Calculated properties

[PET-MAD-S 1.6 (machine-learned potential)] intermetallic Nb3W3Co6Ag (#8), [010]–[001] shear strain: +2.25%: E(ε) − E(0) = 1.847 meV per atom, shear stress component = 1.913 GPa
[MACE-MPA-0 (machine-learned potential)] In2GaAlO6 (indium gallium aluminum oxide) (#187), [0001]–[11-20] shear strain: +1.5%: E(ε) − E(0) = 0.814 meV per atom, shear stress component = 1.493 GPa